Simulation summary

At the DFT (PBEsol) level, TaSiN$_{2}$ (P3m1, #156) shows a lowest zone-center optical phonon frequency (negative if imaginary) of 189.0 cm-1.

At the SevenNet-0 (machine-learned potential) level, hexagonal WC (+3% equibiaxial strain in (0001)) shows a lowest zone-center optical phonon frequency (negative if imaginary) of 381.1 cm-1.